Computed values

[r²SCAN] rhombohedral La2ZrO5 [#166]: net magnetic moment μ = 0.00 μ_B/atom
[r2SCAN+rVV10] tetragonal SrAuSb [#109]: net magnetic moment μ = 0.00 μ_B/atom
[r²SCAN] triclinic CrTa3N6 [#2]: net magnetic moment μ = 0.00 μ_B/atom
[r2SCAN+DMFT at 600 K with a fixed double counting, paramagnetic] tetragonal TiNb5Mn9Sn4Ge [#82], double counting: fixed, bands: r2scan, kelvin: 600: band gap of the paramagnetic state from DMFT = 0.0 eV, largest PM-state long-lived site magnetic moment along one axis calculated with DMFT = 1.00 μB, largest equal-time local moment along one axis in DMFT = 2.27 μB